Calculated properties

With rev-vdW-DF2, we obtain for In3Nb2HfTi6 (space group Cmmm, no. 65) ((001) in-plane biaxial strain of +1.2%) a DOS within ~0.4 eV of E_F of 1.227 states/eV per atom.

Calculations on LuRbO2 (space group P63/mmc, no. 194) with r2SCAN meta-GGA yield a theoretical E_g (direct) of 4.103 eV.

With vdW-DF2, we obtain for rock-salt caesium fluoride ((001) in-plane biaxial strain of +2.25%) an electron band mass of 0.41 m_0.

Calculations on Al3InBP5 (space group R3m, no. 160) with PET-OMat-S (machine-learned potential) yield a single-crystal elastic constant C44 of 39.14 GPa, a polycrystalline Poisson's ratio ν (Hill average) of 0.278, a H_V (empirical estimate) of 6.421 GPa, a longitudinal sound velocity v_l (polycrystalline) of 6.803 km s⁻¹, a v_t (polycrystal) of 3.770 km s⁻¹ and a Debye temperature from elastic constants of 460.2 K.

Calculations on Al3Cu2Sc (space group P6/mmm, no. 191) with r2SCAN+SOC yield a theoretical VBM–CBM gap of 0.00 eV.

With PET-MAD-S 1.6 (machine-learned potential), we obtain for MgSc2B6 (space group P6/mmm) an E_form of -0.69 eV/atom.

With HSE06 hybrid DFT, we obtain for InAuSb2 (space group P4mm, no. 99) a cell volume per atom of 24.4 A^3/atom.

With PET-MAD-S 1.6 (machine-learned potential), we obtain for MgZn5Se6 (space group P3m1) an E_form of -0.96 eV/atom.

With DFT (PBEsol), we obtain for Rb2K2Au4SeS3 (space group Imm2) a mean high-frequency relative permittivity of 4.792 and a long-wavelength index of refraction (isotropic average) of 2.189.

Calculations on CuHfP (space group P-6m2, no. 187) with HISS+SOC yield a lowest optical-branch frequency at the BZ center (negative for an imaginary mode) of 119.3 cm⁻¹.

With r2SCAN meta-GGA, we obtain for MoScN3 (space group Ama2, no. 40) (lattice parameters set to YMoN3 values) an average nearest-neighbour interatomic distance of 1.912 Å and a mean distance between the scandium site and the 6 closest atoms of 2.292 Å.

With r2SCAN meta-GGA, we obtain for WLuN3 (space group P21/m, no. 11) a mean distance between the lutetium site and the 6 closest atoms of 2.324 Å.